Simulation summary

Calculations on the aqueous cleavage of the Si-N bond of SiF2-NH in the ring SiF2NH(SiH2NH)2 (a cluster model of silicon nitride) by F⁻ (3 additional explicit H₂O, etchant at 1 mol L⁻¹, alternative pathway (associative) rather than the lowest found) with ωB97M-V/SMD//B3LYP-D4 (remark: this method missed its lab check; ωB97M-V's Si-N barriers are far below those from measured etch rates) yield a Gibbs energy barrier at 25 °C (largest rise from the reactants or any minimum reached first) of 71.8 kJ/mol.
Calculations on the cleavage of the Si-N bond in Si(NH$_2$)$_3$-NHSiH$_3$ (Si3N4 cluster model) by aqueous HF in the presence of H$_3$PO$_4$ (1 M pre-complexed etchant, +3 explicit H2O, associative route) with ωB97M-V/C-PCM//B3LYP-D4 (remark: this method missed its lab check; probably overstates the barrier, as another protonated group would leave first; ωB97M-V's Si-N barriers are far below those from measured etch rates) yield a Gibbs energy barrier at 25 °C (largest rise from the reactants or any minimum reached first, even off the path) of 106.1 kJ/mol and a log10 of the Eyring rate per bond in s⁻¹ (25 °C, 1 mol/L of preassociated etchant) of -5.8.
Calculations on HCl attack on GeH$_2$(GeH$_3$)–OH (molecular model of germanium) in water with cleavage of the Ge–O bond (1 M pre-complexed etchant, +3 explicit H2O, associative route) with ωB97M-V/SMD//B3LYP-D4 (remark: this method missed its lab check) yield a Gibbs energy barrier at 25 °C (largest rise from the reactants or any minimum reached first) of 23.8 kJ/mol and a log10 of the Eyring rate per bond in s⁻¹ (25 °C, 1 mol/L of preassociated etchant) of 8.6.
With ωB97M-V/C-PCM//B3LYP-D4, we obtain for the Si–N bond-breaking step in wet etching of silicon nitride by aqueous HF$_2$⁻ (Si(NH$_2$)-NH at one corner of a Si$_4$(NH)$_6$ cage cluster, H at the others) (3 extra explicit H2O, [etchant] = 1 M, associative pathway) (remark: this method missed its lab check; ωB97M-V's Si-N barriers are far below those from measured etch rates) a Gibbs energy barrier at 25 °C (largest rise from the reactants or any minimum reached first) of 59.2 kJ/mol and a log10 of the Eyring rate per bond in s⁻¹ (25 °C, 1 mol/L of etchant) of 2.4.